Computed values

r2SCAN predicts that Mg-doped InSb (F-43m, 4.5×10²⁰ cm⁻³, 3.12% of In sites substituted) (periodic neutral dopants, pristine r2SCAN+rVV10 cell) (remark: the same calculation in HSE06 missed its lab check) has a change from spin-orbit coupling in the optical effective mass (undoped host with as many holes in rigid bands) of 25 %.
r2SCAN predicts that Mg-doped GaP (F-43m, 7.7×10²⁰ cm⁻³, 3.12% of Ga sites substituted) (neutral dopants arranged periodically, cell fixed to the undoped r2SCAN cell) (remark: the same calculation in HSE06 missed its lab check) has a change from spin-orbit coupling in the optical effective mass (undoped host with as many holes in rigid bands) of 5 %.
r2SCAN gives Cd-doped GaSb (F-43m, 2.7×10²⁰ cm⁻³, 1.56% of Ga sites substituted) (periodic neutral dopants, pristine r2SCAN+rVV10 cell) (remark: the same calculation in HSE06 missed its lab check) a change from spin-orbit coupling in the optical effective mass (undoped host with as many holes in rigid bands) of 24 %.
r2SCAN on r2SCAN+rVV10 geometries predicts that As-doped 2H-MoTe2 (P63/mmc) with 1.56% of Te sites substituted (4.1×10²⁰ cm⁻³) (charge-neutral periodic doped supercell of the layered bulk, at the pristine r2SCAN+rVV10 lattice parameters) (remark: the same calculation in HSE06 missed its lab check) has a change from spin-orbit coupling in the optical effective mass (undoped host with as many holes in rigid bands) of -12 %.
r2SCAN predicts that Si-doped InSb (F-43m, 9.0×10²⁰ cm⁻³, 6.25% of In sites substituted) (periodic neutral dopants, pristine r2SCAN+rVV10 cell) (remark: the same calculation in HSE06 missed its lab check) has a change from spin-orbit coupling in the optical effective mass (undoped host with as many electrons in rigid bands) of 1 %.
r2SCAN gives InN (P63mc) with Se on 2.78% of the N sites (8.9×10²⁰ cm⁻³) (periodic array of neutral dopants, at the undoped r2SCAN lattice) (remark: the same calculation in HSE06 missed its lab check) a change from spin-orbit coupling in the optical effective mass (undoped host with as many electrons in rigid bands) of 0.0 %.
r2SCAN gives GaSb (F-43m) with Cd on 3.12% of the Ga sites (5.5×10²⁰ cm⁻³) (periodic array of neutral dopants, at the undoped r2SCAN+rVV10 lattice) (remark: the same calculation in HSE06 missed its lab check) a change from spin-orbit coupling in the optical effective mass (undoped host with as many holes in rigid bands) of 27 %.
r2SCAN gives Cu-doped ZnTe (F-43m, 5.6×10²⁰ cm⁻³, 3.12% of Zn sites substituted) (periodic neutral dopants, pristine r2SCAN+rVV10 cell) (remark: the same calculation in HSE06 missed its lab check) a change from spin-orbit coupling in the optical effective mass (undoped host with as many holes in rigid bands) of 13 %.